First-principles data

compound & symmetry & system & method & remark & a$_{iso}$(⁶⁷Zn) [MHz] & ⁶⁷Zn anisotropic hyperfine constant b (A∥ = a + 2b) [MHz] \\
\hline
wurtzite ZnO & P63mc & Li on Zn's site next to N on O's site, charge -1, spin 1/2, about C3v symmetry, nucleus: Zn with 4 O at 1.97 to 2.00 Å, 2.99 Å from the atom with the most spin & DFT-HSE06 & the isotropic part lacks core polarization & -4.50 & 0.31 \\